DFT results

D019 Co3Pt, (0001) face by RPBE (remark: on (0001), next to Co) -> CO2 dissociation TS energy (RPBE) 0.92 eV
La4CoBi2 (space group I4/mmm), (001) surface by DFT-r2SCAN (remark: on (001), N next to La, H to Bi and La) -> dissociation barrier of adsorbed NH3 (r2SCAN) 1.42 eV, kinetic barrier to dissociative adsorption of NH3 gas with the r2SCAN meta-GGA 0.78 eV, energy of the NH3 dissociation transition state with the r2SCAN functional 0.782 eV
AgCd2AlTe4 (silver cadmium aluminum telluride) (space group I-42m) by r2SCAN+rVV10 -> splitting between the lowest and next conduction bands at the conduction band minimum 1.16 eV, minimum VB1–VB2 splitting over states near the VBM 0.04 eV, m_h* along the lightest direction 0.60 m0, largest principal effective mass of holes 0.77 m0, splitting between the spin-up and spin-down valence band maxima 0.00 eV, splitting between the top two valence bands at the VBM 0.10 eV
Ca2BeAsP (space group Cmc2_1) by r2SCAN+rVV10 -> crystallographic density D_x 2.98 g/cm³, ΔE vs. competing phases 43 meV atom⁻¹, cohesive energy of the solid 4.09 eV per atom
LuYO2(O2) (space group Cm) by DFT-HSE06 -> calculated lowest direct bandgap 5.93 eV
BiTi2O6 (bismuth titanium oxide) (space group P-31m) by DFT-r2SCAN -> E_f -2.57 eV per atom
KGdCuO3 (potassium gadolinium copper oxide) (space group C2/m) by r2SCAN+U+rVV10 -> incompressibility 93 GPa
Ca7Ta32VO88 (calcium tantalum vanadium oxide) (space group P312) by DFT-r2SCAN -> E_f -3.18 eV per atom
Mg3WN4 (space group Pmn21) by DFT-r2SCAN -> self-trapped hole (STH) level above E_v 0.60 eV, hole self-trapping energy 0.122 eV
MnFeCo2 intermetallic (space group P4/mmm), (112) face by DFT-r2SCAN -> workfunction 4.11 eV
AgSb2Te3Cl (space group P21/m) by r2SCAN+rVV10 -> shear modulus 14 GPa, elastic modulus (E) 36 GPa
Sr3Ga2O6 (strontium gallium oxide) (space group I4/mmm) by DFT-HSE06 -> HSE06 Fermi surface complexity factor for electrons 1.1, m_e* (HSE06, lightest direction) 0.32 m0, HSE06 conduction-band effective mass in the heavy-mass direction 0.91 m0, min[E_CB2(k) − E_CB1(k)] for k near the CBM (HSE06) 1.54 eV, assured N_v*K* for electrons (HSE06) 1.1, assured electron density-of-states effective mass (HSE06) 0.43 m0